Computed values

monoclinic SnK5As3 (P21/c, monoclinic) was studied in HSE06, where its calculated bandgap equals 1.30 eV. cubic Li8NaNSe3 (Pm-3m, cubic) was studied in HSE06, where its calculated bandgap equals 3.18 eV. orthorhombic SrO3 (Aea2, orthorhombic) was studied in HSE06, where its calculated bandgap equals 4.48 eV. hexagonal MoZnN2 (P63mc, hexagonal) was studied in HSE06, where its calculated bandgap equals 0.55 eV. rhombohedral ZnCdTeSe (R3m, rhombohedral) was studied in G0W0 with spin-orbit coupling, where its calculated bandgap equals 1.68 eV. monoclinic AuSrO2 (C2/m, monoclinic) was studied in HSE06, where its calculated bandgap equals 2.88 eV. monoclinic InCs3O3 (P21/c, monoclinic) was studied in GW (G₀W₀@r2SCAN), where its calculated bandgap equals 4.25 eV. Within HSE06, tetragonal GaZn2NaSe4 (I-4, tetragonal) is found to have a calculated bandgap of 2.15 eV. SrBi2O6 (P-31m) was studied in G0W0 with spin-orbit coupling, where its calculated bandgap equals 3.12 eV. Experimentally, it has an optical gap of 1.93 eV (diffuse reflectance). BaCu2Te2 (Pnma) was studied in HSE06, where its calculated bandgap equals 1.23 eV. Within HSE06, RbLi2Sb (Pmmn) is found to have a calculated bandgap of 1.41 eV. Within r2SCAN, trigonal Mg2CaP2 (P-3m1, trigonal) is found to have a calculated bandgap of 1.77 eV. Within HSE06, monoclinic TeBr (C2/m, monoclinic) is found to have a calculated bandgap of 1.35 eV. SrAu2SnS4 (I222) was studied in HSE06, where its calculated bandgap equals 1.55 eV. Within GW (G₀W₀@HSE06), monoclinic V3GaO9 (C2/c, monoclinic) is found to have a calculated bandgap of 4.90 eV. monoclinic RuGaO4 (P2/c, monoclinic) was studied in r2SCAN, where its calculated bandgap equals 0.70 eV.